Computed values

[RPBE-D3(0) on r2SCAN+rVV10 geometries] one O2 molecule on free-standing monolayer h-BN with a four-atom pore (one N and its three nearest neighbours) whose 6 edge atoms are each terminated by one H, in its physisorption well: net spin moment = 2 μB
[rev-vdW-DF2] bilayer of GaSe-type GaInS2 (S-Ga-In-S from the bottom) on PtSe2 in AbC AccA stacking, sites lettered from the bottom, anions in capitals, strained to a common lattice (remark: not checked against measurements): valence band maximum relative to the vacuum above = -5.989 eV, conduction band minimum relative to the vacuum above = -4.755 eV
[HSE06-D3(BJ)//r2SCAN+rVV10] α-cristobalite SiO2(101) with 4.9 single silanols per nm², reaction Y-O-H* + Zr(NMe2)4 → Y-O-Zr(NMe2)3* + HNMe2 (next cycle's ligand exchange; following O-H* + YCp3 → O-Y(C5H5)2* + CpH and then O-Y(C5H5)2* + H2O → O-Y(C5H5)(OH)* + CpH and then O-Y(C5H5)(OH)* + H2O → O-Y(OH)2* + CpH; the grafted Y is bonded to three O and one OH of the surface), 1.63 nm² cell (remark: a surface group had already gained or lost an atom, unlike in the equation; the starting fragment isn't quite the equation's): calculated gap of the thin slab with its surface states (before the step) = 6.60 eV, highest occupied level of the slab (before the step, relative to vacuum) = -7.75 eV, lowest unoccupied level of the slab (before the step, relative to vacuum) = -1.15 eV, calculated gap of the thin slab with its surface states (at the transition state) = 4.60 eV, calculated gap of the thin slab with its surface states (after the step, with any gaseous product gone) = 4.69 eV, highest occupied level of the slab (after the step, with any gaseous product gone, relative to vacuum) = -5.57 eV
[r2SCAN+rVV10] polar o-Hf0.5Zr0.5O2 with 12.5% of the cations replaced by Y and 3.12% of the O sites left vacant as compensation, (001) film at 0% biaxial strain, one quasi-random Hf14Zr14Y4O62 cell, uniform polarization reversal through the tetragonal structure (remark: not checked against measurements; the reversed state isn't stable): barrier to reach the tetragonal phase = 23.3 meV per formula unit
[r²SCAN] N-terminated rock-salt TaN(111) / CsCl-type RuAl(110) junction, listed from the bottom up, matched at 12:8 surface cells, strained by up to 2.2%, each crystal's close-packed rows turned from the last one's by 8° (remark: an idealized interface; a layer is distorted or partly rebuilt): net Bader charge per area of the lower TaN = 3.5 e/nm², net Bader charge per area of the upper RuAl = -3.5 e/nm²
[r2SCAN+rVV10 on r2SCAN geometries] pristine Mo(110), one impact of a neutral 35 eV Ar atom, incident along the normal, aimed at a point 0.1 Å from the middle of the widest gap between the top atoms, on a line that passes 1.56 Å from Mo at the top and 1.72 Å from Mo at the top, slab at 0 K, at the moment of the greatest force on the projectile (remark: not checked against measurements; one trajectory, not a mean): potential energy (relative to the slab at rest and the projectile far away) = 17.41 eV
[RPBE//rev-vdW-DF2] reaction CoCp2(g) + 2 SiH3N(CH3)2(g) → CoSi2(s) + 2 CH3NCH2(g) + 5 C2H2(g) + 4 H2(g) (remark: this method missed its lab check, putting depositions too far uphill): electronic reaction energy = 10.25 eV, reaction free energy with each gas at 1 bar (200 °C) = 3.91 eV, reaction free energy with each gas at 1 bar (300 °C) = 2.77 eV, reaction free energy with each gas at 1 bar (400 °C) = 1.62 eV
[PBE0-D3(BJ)/SMD//B3LYP-D4 with 12 explicit outer waters] aqueous equilibrium [Bi(SO4)(H2O)6]⁺ + SO4²⁻ ⇌ [Bi(SO4)2(H2O)6]⁻, ligand, in any protonation state: sulfate (remark: the same calculation in ωB97M-V/SMD missed its lab check; the method's mean absolute error on like measurements is 3.3 log units): log10 of the binding constant at 25 °C = 3.3
[ωB97M-V//r2SCAN+rVV10] GaF3(01-12) at its sixfold site, reaction GaBr3* → Ga vacancy + GaBr3(g) at a top Ga atom (originally bonded to 6 F), 2.01 nm² cell (remark: not checked against measurements; a state may be metastable): desorption energy of the etch product = 2.44 eV
[rev-vdW-DF2] Al2O3(1-102) (α phase, clean surface), ordered monolayer of the carboxylic acid C9H18O2 (R-COOH → RCOO* + H*, R = octyl, H* on a surface anion), 2.74 molecules per nm², 2 per cell (remark: this kind of calculation missed its lab check; such tilts were far too large): mean tilt of the tails from the surface normal = 63 degrees
[LAK on r2SCAN geometries] InGaZnO4 (amorphous, quench rate = 3 K/ps), In atom (bonded to 5 O at 2.06 to 2.27 Å), defect-free, quenched sample 6 (remark: such values missed their lab check, which had only other elements; a learned potential made the glass): quadrupole coupling C_Q of ¹¹⁵In = -227 MHz
[r2SCAN+rVV10//rev-vdW-DF2] the reaction cyclo[CCCCCHCH]* → CCCHCHCC* on Si/Ti-terminated Ti5Si3(0001) (remark: the same calculation in rev-vdW-DF2 missed its lab check; run without spin, with rev-vdW-DF2's change with spin added; the program warned about an electronic state): activation barrier from the adsorbed reactant = 1.13 eV
[r²SCAN] titanium diffusion along the Σ11 (332)[1-10] symmetric tilt grain boundary in face-centered cubic aluminum (remark: this method missed its lab check): activation energy including any defect formation (along [1-10]) = 1.71 eV, activation energy including any defect formation (along [11-3]) = 2.13 eV
[r2SCAN+rVV10] T-phase (P42/nmc) HfO2 (110) film with 6 layers of metal ions and vacuum on both sides, indexed on a 3.6 × 3.6 × 5.2 Å cell, with 1 × (3 O replaced by 2 N) on each face per 26 Å² cell (remark: not checked against measurements; it may have no barrier to the lower form; only metastable): energy above the lowest structure found for this film = 95 meV per cation
[binary-encounter-Bethe (BEB) theory on G0W0 levels//ωB97X-D3(BJ)] gaseous SnCl3(OiPr), name: trichloro(isopropoxo)tin (remark: this method missed its lab check): peak total electron-impact ionization cross section = 23.3 Å²
[r²SCAN] rhenium (P63/mmc), self-supporting film (orientation (0001), thickness 4.02 nm), 18 atomic layers, 300 K, current along [11-20], by projection on atomic spheres (remark: a lower magnetic state may have been missed): share of the ballistic conductance carried by surface states (over 75% of their weight within 5 Å of the surface) = 9 %
[RPBE//rev-vdW-DF2] reaction Ir(C2H4)2(Cp)* → Ir(C2H4)(Cp)* + C2H4* on Ir(111) precovered with 5.6 CO per nm², 1.61 nm² cell (remark: DFT didn't follow the whole path; the reactant is unbound in this method, so this means little): activation barrier from the adsorbed reactant = 2.66 eV
[harmonic transition-state theory on optB88-vdW//rev-vdW-DF2] reaction Sc(MeCp)3* → Sc(cyclo[C(CH2)CHCHCHCH])(MeCp)2* + H* on Al/Sc-terminated Al3Sc(111) precovered with 2.0 (MeCp) per nm², 2.03 nm² cell (remark: the same calculation in rev-vdW-DF2 missed its lab check on clean surfaces' barriers; the surface itself rearranges; any barrier to entering the layer is left out; may be too fast, as any rise to the separated fragments isn't counted): log10 of the reaction probability per collision from the gas (300 °C, if the layer doesn't block it) = -2.8
[r²SCAN] Au (Fm-3m), free-standing 0.71 nm thick (111) film, 3 atomic layers, with 6.8 F atoms/nm² adsorbed in an ordered layer on the top face (remark: this method missed its lab check on elements' work functions): work function (mean of the top and bottom faces) = 6.28 eV
[RPBE ΔSCF on r2SCAN+rVV10 geometries] bare Cu(111) surface, surface Cu atom (bonded to 9 Cu, and to Si of the adsorbate; level with the adsorbate-free surface's top heavy atom; Cu-Cu 2.49 to 2.59 Å, Cu-adsorbate Si 2.27 Å; one of 2 alike) beside intact adsorbed SiF2, coverage 1.14 per nm² (remark: its lab check passed, but had no case like this): core-level Cu 2p3/2 binding energy (from the Fermi level, calibrated to one measured line) = 933.19 eV, core-level Cu 2p3/2 binding-energy shift (relative to the substrate's own line) = 0.38 eV
[r²SCAN] zinc-blende AlAs (F-43m), Re on Al's site (remark: the spin is unsure): unpaired electrons (charge +2) = 2, unpaired electrons (charge +1) = 1, unpaired electrons (charge 0) = 0.0, unpaired electrons (charge -1) = 1, local moment on the Re atom (charge +2, in its PAW sphere) = 1.51 μB, local moment on the Re atom (charge +1, in its PAW sphere) = 0.79 μB
[r2SCAN with half a core hole] amorphous multicomponent oxide with In, Ga and Zn cations in a mole ratio of 1:1:2, O atom (neighbours Ga at 1.84 Å (which has 4 O), Ga at 1.88 Å (4 O), Zn at 2.06 Å (4 O), Zn at 2.44 Å (4 O)), defect-free, quenched sample 5, 1 eV broadening, energy scale calibrated to ZnO's measured peak (remark: not checked against measurements; a learned potential made the glass): peak cross-section of the O K-edge absorption (1st of 3 peaks) = 1.42 Mb, peak cross-section of the O K-edge absorption (2nd of 3 peaks) = 1.39 Mb, peak cross-section of the O K-edge absorption (3rd of 3 peaks) = 0.42 Mb
[rev-vdW-DF2] NH3(ads) on (Al,Ni)-terminated NiAl(110) with NH(ads) already present at 6.4 nm⁻², 0.94 nm² cell (remark: the surface itself rearranges): net Bader charge on the adsorbate = -0.05 e, work function change on adsorption = -0.90 eV, highest harmonic wavenumber of the adsorbate = 3407 cm-1
[r²SCAN] niobium trialuminide (I4/mmm), one N atom captured by the Nb monovacancy, N next to 5 Al: Bader charge of N = -2.64 e, Bader volume of N = 17.0 Å³
[r²SCAN] amorphous gallium zinc oxide with an atomic Ga:Zn ratio of 1:5, Zn atom (bonded to 4 O; 2.46 Å from the defect) at interstitial H (charge +1; as a hydroxyl; nearest metals Zn at 2.5 Å, Ga at 2.5 Å, Zn at 2.5 Å, Zn at 2.6 Å and Zn at 2.7 Å) (remark: not checked against measurements; a learned potential made the glass; without the cell's charged background, about 0.2 eV higher per unit of positive charge; with the core hole its sign may differ): initial-state Zn 1s binding-energy shift (relative to its element's mean in the defect-free film) = -0.05 eV, initial-state Zn 1s binding-energy shift (relative to the same atom without the defect) = 0.22 eV
[r²SCAN] amorphous multicomponent oxide with In, Ga and Zn cations in a mole ratio of 1:1:4, Zn atom (bonded to 4 O; 2.53 Å from the defect) at interstitial H (charge -1; as a hydroxyl; nearest metals Zn at 2.5 Å, Zn at 2.7 Å, Zn at 2.8 Å, Zn at 2.8 Å and Ga at 3.0 Å) (remark: not checked against measurements; a learned potential made the glass; metals trap two of the electrons, and in HSE06 such forms are almost never as stable as charge +1; without the cell's charged background, about 0.2 eV higher per unit of positive charge; with the core hole its sign may differ): initial-state Zn 1s binding-energy shift (relative to its element's mean in the defect-free film) = 0.38 eV, initial-state Zn 1s binding-energy shift (relative to the same atom without the defect) = 0.48 eV
[LAK on r2SCAN geometries] amorphous In-Ga-Zn oxide (In:Ga:Zn = 2:1:3), O atom (bonded to 2 In and 1 Ga; 3.17 Å from the defect) at an O vacancy holding one H (charge -1; as H on metal; the missing O was bonded to 2 In, 1 Ga and 1 Zn; nearest metals In at 1.8 Å, In at 2.2 Å, Ga at 2.4 Å, Zn at 2.8 Å and Zn at 3.4 Å) (remark: such values missed their lab check; a learned potential made the glass; it may ionize in a larger cell; metals trap two of the electrons, and in HSE06 such forms are almost never as stable as charge +1; includes a lasting rearrangement of the glass): quadrupole coupling C_Q of ¹⁷O = 4.87 MHz
[r²SCAN] amorphous multicomponent oxide with In, Ga and Zn cations in a mole ratio of 1:3:6, Zn atom (neighbours O at 1.95, 1.97, 2.08 and 2.11 Å; nearest metal Zn at 2.77 Å; 2.52 Å from the defect) at an O vacancy holding one H (charge 0; as H on metal; the missing O was bonded to 1 Ga and 3 Zn; nearest metals Zn at 1.5 Å, Ga at 2.0 Å, Zn at 2.5 Å, Ga at 3.1 Å and Zn at 3.1 Å) (remark: not checked against measurements; a learned potential made the glass; the isotropic part lacks core polarization; this form is never the stable one in HSE06): isotropic ⁶⁷Zn hyperfine coupling = 10.4 MHz, principal ⁶⁷Zn hyperfine value (smallest in size) = 8.9 MHz, principal ⁶⁷Zn hyperfine value (middle in size) = 9.4 MHz, principal ⁶⁷Zn hyperfine value (largest in size) = 12.9 MHz
[HISS] monoclinic ZrO2 (P21/c), La on Zr's site, net spin 3 μB at charge +2 and 2 μB at charge +1 (remark: the same atoms are lower as another defect; such values missed their lab check): effective phonon energy (charge +2, along the +2/+1 configuration coordinate) = 34 meV, relaxation energy (charge +1, from the geometry of charge +2) = 1.48 eV, Huang Rhys factor (charge +1, from the geometry of charge +2) = 37, effective phonon energy (charge +1, along the +2/+1 configuration coordinate) = 36 meV, emission width at 0 K (electron capture at charge +2) = 0.59 eV
[PBEsol ΔSCF on r2SCAN+rVV10 geometries] clean Ge(100)-p(2×2) with buckled dimers, Cl atom (in Cl3Si; bonded to Si; one of 3 alike) of the adsorbed product of the step SiCl3* → SiCl2* + Cl* (earlier: Si2Cl6 dissociates at its bond to SiCl3; SiCl3 = trichlorosilyl), coverage 0.78 per nm² (remark: its lab check passed, but had no case like this; the product may have lower forms): core-level Cl 2p3/2 binding energy (from the vacuum level of the adsorbate-free surface, calibrated to one measured line) = 204.31 eV
[r2SCAN+rVV10] glassy MgSiO3, reaction Si-O + HCl → Si-Cl + H-O of one molecule with one Si-O bond, at one 1.55 Å bond picked for a low transition state, with the attacked Si bonded to 4 O, and the leaving O to 1 Si and 1 Mg at an angle of 151° to the bond (remark: this method missed its lab check on reaction energies; a learned potential made the glass; other bonds change too; the search is unsure in glasses with a metal; the molecule falls apart with no barrier; the attacked bond doesn't fully break): reaction energy (from the free gas and the empty glass, negative if favourable) = 0.29 eV
[r²SCAN] tungsten carbide (P-6m2), S interstitial, most stable site, S takes a site of C and pushes that atom out, S next to 6 W and 9 C, host C displaced off the lattice sites: vibrational energy ħω of S in the fixed host (lowest of three modes) = 57 meV, vibrational energy ħω of S in the fixed host (middle of three modes) = 59 meV, vibrational energy ħω of S in the fixed host (highest of three modes) = 60 meV